Simulation summary

Task: estimate the DFT-PBEsol result for P at the (11-21)[1-100] symmetric tilt grain boundary in hcp Ru (1.19 solute atoms per nm²) (remark: the same calculation in r2SCAN missed its lab check).
Answer: segregation energy from its most stable site in bulk Ru (negative if bound) (most stable site) -1.14 eV